DFT results

IrThBa$_2$O$_6$ (Fm-3m) | r²SCAN | mean spins with what they induce (Ir): 0.99 μB
Be$_3$EuO$_4$ (P-62c) | r2SCAN+U | mean spins with what they induce (Eu): 7 μB
RuCrGaO$_6$ (P4$_2$nm) | r²SCAN | mean spins with what they induce (Cr): 1.96 μB | mean spins with what they induce (Ru): 2.62 μB
OsSr$_2$Na$_3$O$_6$ (C2/m) | r²SCAN | mean spins with what they induce (Os): 3 μB
Ni$_2$EuGe$_2$ (I4/mmm) | r2SCAN+U | mean spins with what they induce (Eu): 7.25 μB
Al$_2$MnAsO$_8$ (Cmmm) | r²SCAN | mean spins with what they induce (Mn): 2.31 μB
SrCaMnS3 (Pnma) | r²SCAN | mean spins with what they induce (Mn): 4.88 μB
AlFeF$_6$ (R-3) | r2SCAN+U | mean spins with what they induce (Fe): 5 μB